First-principles data

compound, case, functional, remark, oxygen K-edge photoabsorption cross section at peak 1 of 3 [Mb], σ_abs at O K-edge peak 2 of 3 [Mb], photoabsorption cross-section σ at the 3rd of 3 O K-edge peaks [Mb]
a-InGaZnO4, "O atom (neighbours Ga at 1.87 Å (which has 4 O), In at 2.09 Å (6 O), In at 2.22 Å (6 O)), quenched, defect-free, sample ID 8, 1 eV broadening applied, energy calibrant: measured ZnO peak", LAK with a full core hole on r2SCAN geometries, not checked against measurements; a learned potential made the glass, 0.73, 1.01, 0.41